Crystal & Space group & System & Functional & E$_{vac}$ − E$_{VBM}$ [eV] \\
\hline
PtGeSe & Pca21 & (021) surface, ending in Se over Pt, Se, half a plane of Ge, Pt and Se, from the bulk band edges & DFT (r2SCAN) & 5.4 \\
CuAlTeS(011) surface & No. 24 & S-terminated, with Al beneath, from the bulk band edges & DFT (r2SCAN) & 5.6 \\